First-principles data

Formula  Space group  Theory  Remark  E_mix (ref. AgBr and CuBr, both Fm-3m) [meV/atom]
Cu3AgBr4 (copper silver bromide)  #221  PET-OMAD-S (machine-learned potential)  doubtful: the cell and its end members may not have kept one structure  37.97